Computed values

GeO2 on Ge(111), Ge atom (bonded to 3 Ge at 2.48 to 2.50 Å; 0.0 Å from the defect's centre; 0.5 Å into the Ge from the interface) at a Ge dangling bond (backed by three Ge) (charge -1; 0.5 Å into the Ge from the interface) in a stack / PBEsol ΔSCF on HSE06 geometries (remark: atoms' shifts narrowly missed their lab check; one small model of the interface) / change in the same atom's Ge 2p binding energy on introducing the defect: -0.87 eV / Ge 2p chemical shift due to initial-state effects, relative to the same atom in the defect-free system: -0.76 eV / final-state relaxation contribution to the Ge 2p BE shift vs. the same atom with no defect: -0.11 eV
hydroxylated monoclinic HfO2(-111) with terminal and bridging OH densities of 2.3 and 2.3 nm⁻² respectively, ordered monolayer of the aminosilane C10H17NSi (O-H* + R-SiMe2(NMe2) → O-SiMe2R* + HNMe2, R = phenyl), 2.29 molecules per nm², 1 per cell / rev-vdW-DF2 (remark: this kind of calculation missed its lab check; such changes were mostly too negative) / WF shift vs. uncoated substrate (flat-band vacuum-level step): -0.18 eV
α-cristobalite SiO2(101) with 4.9 single silanols per nm², band of the bend of OH bonded to Hf and Si (one mode per cell) at the reacting site before the step O-HfCl3* + glycol → O-HfCl2(OCH2CH2OH)* + HCl (earlier: HfCl4 binds at O-H and loses Cl as HCl), 1.6 nm² cell / DFT-PBEsol (remark: such values missed their lab check in r2SCAN+rVV10) / harmonic normal-mode frequency: 1152 cm⁻¹
non-crystalline In-Zn oxide of metal composition In:Zn = 2:1, O atom (bonded to 4 In; 3.00 Å from the defect) at an O vacancy with one H 3.7 Å away (charge -1; as H on metal; the missing O was bonded to 1 In and 2 Zn; the metals nearest to the vacant site are Zn at 1.7 Å, In at 1.8 Å, Zn at 1.8 Å, Zn at 3.0 Å and In at 3.4 Å) / HSE06 on r²SCAN geometries (remark: such values missed their lab check; a learned potential made the glass; it may ionize in a larger cell; metals trap two of the electrons, and in HSE06 such forms are almost never as stable as charge +1) / nuclear quadrupole coupling constant C_Q of ¹⁷O: -2.32 MHz